First-principles data

Within DD-PBE0 on HSE06 geometries, a Cr–Au defect pair (Cr(i)–Au(Si)) in Si (charge +1, spin 1, about C3v symmetry, nucleus: Si with 3 Si at 2.35 to 2.40 Å, 1 Au at 2.49 Å and 1 Cr at 2.72 Å, 2.72 Å from the atom with the most spin, mean of 3 alike) (remark: may be spin-contaminated) is found to have a Voronoi spin population of the atom of -0.143 electrons. Within HSE06 hybrid DFT, a vacancy–Nb defect pair (v(O)–Nb(Hf)) in monoclinic HfO2 (charge -3, spin 1, on the O site with 3 Hf at a mean 2.08 Å, about C1 symmetry, nucleus: Nb with 4 O at 2.10 to 2.24 Å and 1 Hf at 2.78 Å, part of the defect and with the most spin) (remark: the ground state is unsure) is found to have a Voronoi spin population of the atom of 1.506 electrons, a spin-up minus spin-down s occupation in the atom's PAW sphere of 0.018 electrons, a PAW-sphere p spin population of the atom of 0.012 electrons and an atomic d spin population ρd (PAW sphere) of 1.337 electrons. Sn at the Hf position (Sn(Hf)) in hafnon (HfO4Si) (charge +1, spin 1/2, about C1 symmetry, nucleus: Hf with 8 O at 2.05 to 2.28 Å, 2.12 Å from the atom with the most spin) was studied in DD-PBE0 on HSE06 geometries, where its Voronoi spin population of the atom equals -0.013 electrons. Within r²SCAN on HSE06 geometries, an Y–N defect pair (Y(Zr)–N(O)) in ordered Hf0.5Zr0.5O2 (Pc) (polar orthorhombic phase, Hf and Zr in alternate (001) planes, charge +1, spin 1/2, on the O site with 2 Hf and 1 Zr at a mean 2.11 Å, about C1 symmetry, nucleus: Hf with 6 O at 2.07 to 2.29 Å and 1 N at 2.23 Å, 2.23 Å from the atom with the most spin) is found to have a Voronoi spin population of the atom of 0.013 electrons. Within r²SCAN on HSE06 geometries, an Y–Ti defect pair (Y(Al)–Ti(Al)) in AlN (charge -1, spin 1, about Cs symmetry, nucleus: Al with 4 N at 1.81 to 1.92 Å, 3.32 Å from the atom with the most spin, mean of 2 alike) is found to have a Voronoi spin population of the atom of 0.010 electrons. A Cl–Al defect pair (Cl(O)–Al(Zr)) in monoclinic O2Zr (P21/c) (charge -1, spin 1/2, on the O site with 3 Zr at a mean 2.09 Å, about C1 symmetry, nucleus: Zr with 7 O at 2.05 to 2.30 Å, 3.29 Å from the atom with the most spin) was studied in HSE06 hybrid DFT, where its Voronoi spin population of the atom equals 0.042 electrons, its spin-up minus spin-down s occupation in the atom's PAW sphere equals 0.003 electrons and its atomic d spin population ρd (PAW sphere) equals 0.028 electrons. Within PBEsol on HSE06 geometries, a vacancy–S defect pair (v(Ga)–S(P)) in GaP (charge -1, spin 1/2, about Cs symmetry, nucleus: P with 4 Ga at 2.36 to 2.38 Å, 3.95 Å from the atom with the most spin, mean of 2 alike) is found to have a Voronoi spin population of the atom of 0.025 electrons. Within HSE06 hybrid DFT, a N–C defect pair (N(C)–C(Si)) in 3C-CSi (3C polytype, charge 0, spin 1/2, about C3v symmetry, nucleus: Si with 4 C at 1.87 to 1.94 Å, 3.05 Å from the atom with the most spin, mean of 6 alike) is found to have a Voronoi spin population of the atom of 0.019 electrons, a spin-up minus spin-down s occupation in the atom's PAW sphere of 0.001 electrons, a PAW-sphere p spin population of the atom of 0.005 electrons and an atomic d spin population ρd (PAW sphere) of 0.002 electrons. Cr on Ti's site in anatase TiO2 (I41/amd) (charge +1, spin 1/2, about Cs symmetry, nucleus: Ti with 6 O at 1.87 to 2.02 Å, 3.0 Å from the atom with the most spin, mean of 2 alike) was studied in PBEsol on HSE06 geometries, where its Voronoi spin population of the atom equals 0.011 electrons. Tc at the Si position (Tc(Si)) in β-N4Si3 (charge +2, spin 1/2, about Cs symmetry, nucleus: Si with 4 N at 1.71 to 1.79 Å, 3.16 Å from the atom with the most spin) was studied in HSE06 hybrid DFT, where its Voronoi spin population of the atom equals 0.005 electrons, its spin-up minus spin-down s occupation in the atom's PAW sphere equals 0.001 electrons, its PAW-sphere p spin population of the atom equals 0.004 electrons and its atomic d spin population ρd (PAW sphere) equals 0.001 electrons. A Sc–Mn defect pair (Sc(Ga)–Mn(Ga)) in GaN (charge +2, spin 1, about Cs symmetry, nucleus: Mn with 4 N at 1.78 to 1.81 Å, part of the defect and with the most spin) was studied in PBEsol on HSE06 geometries, where its Voronoi spin population of the atom equals 1.742 electrons. As on Ga's site next to B on Ga's site in zinc-blende GaAs (F-43m) (charge +1, spin 1/2, about Cs symmetry, nucleus: Ga with 4 As at 2.45 to 2.46 Å, 10.52 Å from the atom with the most spin) was studied in r²SCAN on HSE06 geometries, where its Voronoi spin population of the atom equals 0.010 electrons.